Computed values

According to optB88-vdW, RbTlIn2I2Cl2 in P2/m has an average volume per atom of 40.4 Å^3/atom.